[HSE] LuScTa2O8 (P2, monoclinic), +1.6% (001) biaxial strain: calculated band gap = 5.66 eV
[GGA-PBE] GaVO4 (Pmc21, orthorhombic), -2% (001) biaxial strain: calculated band gap = 1.47 eV
[r²SCAN+rVV10] Ta2WCN2 (Pm), +3.6% uniaxial strain along [001], other dimensions held: calculated band gap = 0.00 eV
[GGA-PBE] Ca2MgH4P2O10 (P-1): calculated band gap = 5.72 eV
[vdW-DF-C09] HgZn2O3 (R3), +3.6% biaxial strain in the (0001) plane, other dimensions held: calculated band gap = 0.00 eV
[LDA] SnGeTe2 (R-3m, rhombohedral), under uniaxial strain of +2% in the [11-20] direction, other dimensions fixed (remark: doubtful: the gap is so narrow that the bands may be crossed or inverted): calculated band gap = 0.12 eV
[HSE06@PBE] SnCdO2 (P21/m, monoclinic), in the SnZnO2 lattice: calculated band gap = 0.69 eV
[HSE06@PBE] In3GaSe3S (P3m1), +1.5% biaxial strain in the (0001) plane: calculated band gap = 0.82 eV